Task: estimate the rev-vdW-DF2 result for the band of the Si-O stretch of O bonded to Hf and Si (mixed with the motion of the slab's own bonds; the lower in wavenumber of 2 such; one mode per cell) at the reacting site before the step O-H* + (O)2Hf(C5H5)(NMe2)* → (O)3Hf(C5H5)* + HNMe2 (earlier: HfCp(NMe2)3 binds at O-H and loses NMe2 as HNMe2, then the grafted group loses NMe2 as HNMe2 to another O-H) on OH-terminated amorphous SiO<sub>2</sub> (4.1 OH nm⁻²) (1.5 nm² cell) (remark: not checked against measurements; one small patch, and a learned potential made the glass).
Answer: infrared intensity (per cell, field normal to the surface) 2.6 km/mol